Calculated properties

Task: estimate the DD-RSH-CAM result for a neutral N vacancy (3-fold site) in LaZn3N3 [P63/mmc] (42-atom cell).
Answer: computed largest gap near EF 0.660 eV and computed ε(lowest unoccupied) − ε(highest occupied) 0.000 eV